With r2SCAN, we obtain for Ca4IrSn (C2/c) a nearest neighbours (Ca–Ir) of 2.93 Å and a nearest neighbours (Ca–Sn) of 3.25 Å.
With r2SCAN, we obtain for FePt2Ag (R-3m) a nearest neighbours (Fe–Pt) of 2.63 Å and a nearest neighbours (Ag–Ag) of 2.77 Å.
With r2SCAN+U, we obtain for LiCuCoF6 (P42nm) a nearest neighbours (Co–F) of 1.86 Å, a nearest neighbours (Cu–F) of 1.90 Å and a nearest neighbours (Li–F) of 1.93 Å.
Calculations on La3YMg4 (P4/mmm) with r2SCAN yield a nearest neighbours (Y–Mg) of 3.30 Å and a nearest neighbours (La–Mg) of 3.43 Å.